DFT results

Lu2SiO4(O2) in C2/c by r²SCAN → density 7.20 g/cm³, cohesive energy 6.49 eV/atom